Calculated properties

| crystal | symmetry | case | method | remark | top optical phonon [cm-1] |
|---|---|---|---|---|---|
| MoSeTe | - | ultrathin sheet, -3% uniaxial strain along a shortest lattice vector | GGA-PBE | without LO-TO splitting | 319 |
| SnZrGe2 | P-4m2 | - | GGA-PBE | without LO-TO splitting | 224 |
| WC-type VN | No. 187 | - | GGA-PBE | without LO-TO splitting | 583 |
| calcite-type AlBO3 | R-3c | - | r²SCAN | without LO-TO splitting | 1266 |